Calculated properties

Formula  Functional  Minimum distance across the interface d_min [angstrom]  Interfacial dipole shift [eV]
bcc V(100)/hexagonal AlN(10-10) interface  r²SCAN+rVV10  2.04  0.82